DFT results

r²SCAN run on trigonal La2Be29Si4 (lanthanum beryllium silicide) in P321 finished: energy of formation = -0.09 eV/atom
r²SCAN run on orthorhombic TaWTcC2N in Amm2, H at an interstitial site (H_i) finished: binding energy of one added H atom = -1.27 eV, volume that one added H atom takes up = 2.6 Å³, change of the cell's net moment with one H atom added = 0.00 μB
r²SCAN+rVV10 run on orthorhombic PNF2 in Cmc21 finished: hole self-trapping energy = 0.67 eV, depth of the self-trapped hole's level = 1.74 eV
r²SCAN run on Hf3Ge in P42/n, (110) surface finished: surface energy = 1.88 J/m2
r²SCAN run on Ag3AuSiO4 in P-1 finished: density = 7.70 g/cm³, energy above competing phases = 45 meV/atom, cohesive energy = 4.17 eV/atom
r²SCAN run on L12 Fe3Ga finished: density = 8.16 g/cm³, energy above competing phases = -26 meV/atom, cohesive energy = 4.33 eV/atom, states at Fermi level = 0.39 per eV per atom
RPBE against the same mixture relaxed again run on tetragonal intermetallic TaAu2 in I4/mmm, compare: mixture finished: energy in RPBE above the mixture of its competing phases = 10 meV per atom
r²SCAN, harmonic run on cubic intermetallic ZrGa3 in Pm-3m finished: lowest optical phonon at Γ (negative if imaginary) by r2SCAN = 114 cm⁻¹, highest phonon at Γ without the LO shift by r2SCAN = 227 cm⁻¹, lowest phonon among the waves that double the cell (negative if imaginary) by r2SCAN = 65 cm⁻¹, most imaginary phonon (negative, or 0 if there is none) by r2SCAN = 0 cm⁻¹, top of the phonon spectrum by r2SCAN = 232 cm⁻¹, mean phonon frequency by r2SCAN = 141 cm⁻¹
r²SCAN run on orthorhombic Ca2BeN2 (calcium beryllium nitride) in Ibam, (010) facet finished: ionization energy = 2.37 eV
r²SCAN run on Hf4Zr2N5 in C2/m finished: volume = 12.8 Å³/atom
r²SCAN+U run on triclinic Cu2Ti5O11 (copper titanium oxide) in P-1, treated as non-magnetic finished: energy of formation = -2.78 eV/atom
r²SCAN+U run on orthorhombic TiO2 (titanium oxide) in Imma finished: net moment = 0.00 μB/atom
the study of a defect (r²SCAN+rVV10, against HSE06's band edges) run on HfSeS in P3m1, Cl on S's site finished: defect's formation energy in mid-gap, under the growth that favours it = -0.15 eV
r²SCAN+rVV10 run on NiAs-type BeTe in P63/mmc finished: shear modulus = 17 GPa, Young's modulus = 48 GPa
HSE run on K2SbOF5 in P31 finished: theoretical band gap = 4.96 eV
r²SCAN run on monoclinic CoP (cobalt phosphide) in P21/c (remark: the magnetic order is undecided) finished: lead of parallel spins over the best other order = 0.0 meV per magnetic atom
r²SCAN run on tetragonal KLiTh2O5 (potassium lithium thorium oxide) in I4/mcm finished: density = 7.44 g/cm³, cohesive energy = 6.39 eV/atom
HSE run on Ba2(SO4)2·H2O in P31, carriers: electrons finished: least vertical distance from the electrons' band to the next, near its edge, in HSE06, up to 5 eV = 0.50 eV
r²SCAN run on LiCu6O8 in P-1 (remark: the magnetic order is undecided) finished: net moment = 0.06 μB/atom
r²SCAN run on ZnCN2 in I-42d finished: shear modulus = 24 GPa, Young's modulus = 65 GPa
r²SCAN with spin-orbit coupling run on tetragonal LiTl5Ag4S10 (lithium thallium silver sulfide) in I-4, temperature: 300, doping: 20 finished: conductivity mass with 10²⁰ electrons per cm³ at 300 K = 0.29 mₑ, peak power factor with electrons at 300 K for 10 fs = 0.8 μW/(cm K²), peak power factor with electrons at 300 K for 10 fs along the best axis = 0.8 μW/(cm K²), conductivity mass with 10²⁰ holes per cm³ at 300 K = 1.20 mₑ, peak power factor with holes at 300 K for 10 fs = 10.5 μW/(cm K²), peak power factor with holes at 300 K for 10 fs along the best axis = 11.2 μW/(cm K²)
r²SCAN run on tetragonal SnGe2Se6 in I-42d finished: energy of formation = -0.33 eV/atom
r²SCAN, of the electrons alone, at long wavelengths run on LiInHfZrS6 in C2/c finished: refractive index = 2.560, birefringence = 0.051
RPBE run on orthorhombic PdSnTe (palladium tin telluride) in Pbca, (001) facet, slab: large finished: adsorption energy of C by RPBE = 4.80 eV, adsorption energy of CH3 by RPBE = 1.31 eV, adsorption energy of C less that of CH3 by RPBE = 3.49 eV